Simulation summary

Within r2SCAN, Gd2Co2Al(112) surface (space group Immm) is found to have a surface energy of 1.25 J/m².